Computed values

## CsBe4As3 (P4/mmm, No. 123), [001] axis strained uniaxially by -3%
mBEEF results
mean electron mass: 0.25 m_e

## SrNb2Se6 (P-31m, No. 162)
rSCAN results
remark: doubtful
mean electron mass: 1.10 m_e

## Cs2TeCl2Br4 (I4/mmm, No. 139)
r2SCAN results
mean electron mass: 0.52 m_e

## ZrPtS4 (P2/m, No. 10)
rev-vdW-DF2 results
mean electron mass: 0.42 m_e